First-principles data

Crystal  Space group  System  Functional  Result
B20 PdAl  -  Ge_Al defect, 1-in-16 replacement  DFT-LDA  electronic density of states near the Fermi level (within about 0.4 eV) 0.223 states/eV per atom
orthorhombic PNF₂  Cmc2₁  Mo_P defect, 1-in-8 replacement  TPSSh  calculated largest E_g near the Fermi energy 2.231 eV; calculated E_LUMO − E_HOMO 1.677 eV; total magnetization of the cell 1 μB; max. atomic spin moment m_s 0.775 μB